First-principles data

We ran HSE on substitutional Nb on the Bi site in rhombohedral double perovskite Ba₂BiTaO₆ (1 in every 4 substituted) (remark: doubtful: two programs disagree under PBEsol) and found that its largest spin moment on one atom is 1.154 μB.
We ran OFR2 on a neutral Li vacancy in LiH2AsOF6 in Imma (44-atom cell) (remark: doubtful: differences from other cells or methods may come from unequal k-meshes, smearings or other settings) and found that its largest spin moment on one atom is 0.335 μB.